DFT results

chromium(II,III) fluoride (space group P-1) / r²SCAN / mass per unit volume: 3.40 g cm⁻³ / E_hull (compound itself excluded from the hull): 31 meV per atom / crystal binding energy relative to isolated atoms: 4.55 eV per atom
Li₅GeN₃ (space group Imm2) / HSE / calculated minimum direct band gap: 3.06 eV
Cs₂CuO₂ (space group Imma) / r²SCAN / formation energy: -1.00 eV per atom
NiI₂Br₂ (space group C2/m) / r²SCAN+rVV10 / mean atomic volume: 28.5 Å³ per atom
ZrSnTe (space group P4/nmm) / r²SCAN+rVV10 / formation energy: -0.82 eV per atom
Ca₂CoGaO₅ (space group P1) / r²SCAN+U / transport spin polarization for the optimal current direction: 0.0 % / maximum altermagnetic splitting ΔE_max: 0.00 eV / average altermagnetic spin splitting: 0.000 eV
Mg2Ge3O6(OH)4 (space group P1) / r²SCAN / mass per unit volume: 4.58 g cm⁻³ / E_hull (compound itself excluded from the hull): 19 meV per atom / crystal binding energy relative to isolated atoms: 4.62 eV per atom
ZnNi₃Mn₅F₁₈ (space group P321) / r²SCAN+U / net magnetic moment μ: 0.70 μ_B/atom
CrTa₂O₆ (space group P2₁/c) / r²SCAN+U / formation energy: -2.91 eV per atom
RbPaSe3 (space group Pnma) / HSE / calculated minimum direct band gap: 1.73 eV
TiNi₆Al (space group Fm-3m) / r²SCAN / mean atomic volume: 11.2 Å³ per atom
Li₅BiO₄ (space group P-1) / r²SCAN / mass per unit volume: 4.71 g cm⁻³ / E_hull (compound itself excluded from the hull): 32 meV per atom / crystal binding energy relative to isolated atoms: 3.97 eV per atom